Computed values

In on B's site in free-standing monolayer h-BN was studied in DFT-HSE06 (remark: such values missed their lab check), where its (0/-) level relative to the valence band maximum equals 3.11 eV and its ε(0/-1) − E$_{vac}$ equals -3.45 eV.